Computed values

Calculations on rearranged bare monoclinic ZrO₂(001) after replacement of 2.8 O/nm² with 2 Br each (periodic surface cell, 1.07 nm² in area) with HSE06//r2SCAN+rVV10 (remark: a rebuilt layer, which a real surface needn't reach) yield an energy of the highest occupied electronic state in the slab's upper half, with the vacuum level at zero of -8.02 eV and an E_CBM − E_vac for the slab's top half of -3.62 eV.

With RPBE//rev-vdW-DF2, we obtain for the splitting of CHCHC* into CHC* and CH* on the Ni₂Al₃(10-11) surface with aluminum as the outermost layer (remark: a much lower path may exist) an activation energy from the adsorbed reactant of 1.61 eV.

Calculations on a vacancy–N defect pair (VO–NO) in monoclinic hafnium oxide (on O bonded to 3 Hf at 2.08 Å on average and O bonded to 3 Hf at 2.08 Å on average, magnetization 1 μB per cell at charge +2 and 0 μB per cell at charge +1, not the lowest-energy form at charge +1) with HISS + one-dimensional multiphonon theory with HSE06 coupling (remark: one charge is never the lowest (negative U); the host also self-traps holes; such values missed their lab check badly, and real capture can be far faster) yield a direct NMP hole capture cross section, 300 K, charge state +1 of 1.4e-20 cm².

Calculations on a Si vacancy with added H near the interface of HfSiO₄ on Si(001) (3.1 Å beneath the top (001) surface of Si in contact with HfSiO₄, interface 1) with TASK (remark: one site in one model; its depth differs with its charge; the same calculation in HSE06 missed its lab check) yield an E_t − E_v (+1/0), Si of 0.12 eV.

With dielectric-dependent r2SCAN hybrid on r2SCAN geometries, we obtain for sulfur on the silicon site at the undissociated 60° dislocation in silicon [Fd-3m] (Burgers vector 1/2⟨110⟩, line along ⟨110⟩, glide plane (111), core structure: glide set, with a 5/7 ring and its core atoms paired along the line, one defect per 15.4 Å of line) (remark: the same calculation in r2SCAN missed its lab check) an E_b to the dislocation (E_b > 0 attractive), E_F at midgap, q_core = 0, q_bulk = +1 of 1.81 eV.

With r2SCAN-D4//ωB97X-D3(BJ), we obtain for the gas-phase dissociative ionization of Fe(CO)₃(thf) forming THF⁺ and neutral Fe(CO)₃ plus 2 e⁻ (thf: tetrahydrofuran) (remark: not checked against measurements) a reaction threshold energy from thermochemistry at 0 K of 10.05 eV.

With DD-r2SCAN, we obtain for a vacancy–Si defect pair (VC–SiC) in 4H-silicon carbide [P6₃mc] (C_h–C_k site pair, M(q = 0) = 0 μ_B, M(q = -1) = 1 μ_B) (remark: from an extrapolated curve; such barriers missed their lab check, and real ones can be far lower) a classical electron capture barrier at charge 0 from the configuration coordinate diagram of 0.01 eV.

With DFT-r2SCAN, we obtain for Cr on Mg's site in MgO [Fm-3m] (net spin 2 μB at charge +2 and 3 μB at charge +1) a mass-weighted lattice relaxation ΔQ between the +2 and +1 charge states of 1.04 amu^½ Å and a ΔR_max between charge states +2 and +1 of 0.10 Å.

With HSE06 ΔSCF on r2SCAN+rVV10 geometries, we obtain for a surface O atom (bonded to H and Ga, and to Zr of the adsorbate; accepting an H bond from O; 0.6 Å below the adsorbate-free surface's top heavy atom) beside the adsorbed product of the step O-H* + Zr(NMe2)4 → O-Zr(NMe2)3* + HNMe2 on hydroxylated β-Ga₂O₃(010) surface with 5.8 terminal and 5.8 bridging OH groups per nm² (0.73 nm⁻² coverage) (remark: its lab check passed, but had no case like this; the product may have lower forms) a binding energy E_b of the oxygen 1s level with respect to the vacuum level of the surface without adsorbates (calibrated to one measured line) of 536.33 eV and a XPS chemical shift of O 1s from the substrate component of 0.58 eV.

Calculations on MoI₄(ads) → MoI₃(ads) + I(ads) on Mo(110) at a NH precoverage of 10.7 nm⁻² (slab area 1.12 × 10⁻¹⁴ cm² per cell) with harmonic transition-state theory on rev-vdW-DF2 (remark: this method missed its lab check on clean surfaces' barriers; the layer rearranges into a higher form than its reference, and a lower one may exist; the barrier may be far too high, as the path may not begin at the reactant's lowest pose; may be too fast, as any rise to the separated fragments isn't counted) yield a base-10 logarithm of the forward reaction rate constant in s⁻¹ at 200 °C of 7.8, a base-10 logarithm of the forward reaction rate constant in s⁻¹ at 300 °C of 8.7 and a base-10 logarithm of the forward reaction rate constant in s⁻¹ at 400 °C of 9.4.

With RPBE//r2SCAN+rVV10, we obtain for the reaction Sn* + 4 F* + Hacnac(g) → Sn vacancy + SnF3(acnac)(g) + HF(g) (acnac = 4-iminopent-2-en-2-olate) at a top Sn atom (originally bonded to 5 O and 1 F) on fluorinated rutile SnO₂ (110) facet with 9.3 × 10¹⁴ F atoms/cm² (periodic surface cell, 1.29 nm² in area) (remark: r2SCAN+rVV10 missed its lab check on which materials etch; sensitive to the slab's thickness) an overall energy of reaction per atom etched of 2.37 eV.

With harmonic transition-state theory on RPBE//rev-vdW-DF2, we obtain for adsorbed HCHO → adsorbed CH₂ + adsorbed O on Ru(0001) bearing 1.9 adsorbed chd per nm² (1.59 nm² cell, chd: 1,3-cyclohexadiene) (remark: any barrier to entering the layer is left out) a base-10 logarithm of the reaction probability per incident gas molecule at 300 °C, if not blocked by the layer of -7.9.

With HSE06-D3(BJ) on r2SCAN+rVV10 geometries, we obtain for single H₂O on free-standing 1L h-BN (one molecule) with a 13-atom vacancy of the three hexagons about one B, each of the 9 rim atoms bonded to one H (remark: r2SCAN+rVV10 missed its lab check on the few such cases measured) a physisorption energy (negative if bound) of -0.290 eV.

Calculations on a Zn atom (with a share of the trapped electrons; neighbours O at 2.03, 2.03 and 2.04 Å; nearest metal Zn at 2.67 Å; 1.66 Å from the defect) at an O vacancy with one H 3.4 Å away (charge -1; as H on metal; the missing O was bonded to 1 Ga and 2 Zn; the metals nearest to the vacant site are Zn at 1.6 Å, Zn at 1.7 Å, Zn at 2.1 Å, Zn at 2.2 Å and Zn at 3.3 Å) in amorphous In-Ga-Zn oxide (In:Ga:Zn = 1:1:4) with LAK ΔSCF on r2SCAN geometries (remark: not checked against measurements; a learned potential made the glass; it may ionize in a larger cell; metals trap two of the electrons, and in HSE06 such forms are almost never as stable as charge +1; includes a lasting rearrangement of the glass; without the cell's charged background, about 0.2 eV higher per unit of positive charge) yield a Zn 2p core-level binding energy shift relative to the Zn average in the defect-free film of -0.03 eV.

With PBE0-D3(BJ) on r2SCAN+rVV10 geometries, we obtain for the reaction Ge-Se + CH3OH → Ge-OCH3 + H-Se of one molecule with one Ge-Se bond in non-crystalline GeSe (single typical bond, r = 2.4 Å, nearest neighbors 2 Se + 2 Ge for the attacked Ge and 2 Ge for the leaving Se, θ(Ge–Se–Ge) = 96°) (remark: a learned potential made the glass; the search may have missed a lower form) a theoretical product-state energy gap of the cell at the Gamma point of 1.85 eV.

With DFT-r2SCAN, we obtain for a Zn atom (bonded to 4 O; 2.62 Å from the defect) at interstitial H (charge -1; as a hydroxyl; nearest metals Zn at 2.6 Å, In at 2.7 Å, In at 3.0 Å, In at 3.1 Å and In at 3.1 Å) in amorphous phase of In-Ga-Zn-O with 2:1:1 cation stoichiometry (remark: not checked against measurements; a learned potential made the glass; metals trap two of the electrons, and in HSE06 such forms are almost never as stable as charge +1; includes a lasting rearrangement of the glass; without the cell's charged background, about 0.2 eV higher per unit of positive charge; with the core hole its sign may differ) an initial-state zinc 1s core-electron binding energy minus its mean value in the film without defects of 0.11 eV and an initial-state contribution to the Zn 1s binding energy shift, referenced to the same atom with no defect present of 0.10 eV.